Computed values

gaseous Ti(SiH3)(NMe2)3 (name: tris(dimethylamido)(silyl)titanium) was studied in ωB97X-D3(BJ), where its titanium–silicon distance equals 2.576 Å, its r(Ti-N) (center to ligand) equals 1.873 Å, its bond angle ∠(N–Ti–N) equals 114 deg, its min ∠N-Ti-Si equals 104 deg and its maximum bond angle θ(N-Ti-Si) equals 105 deg.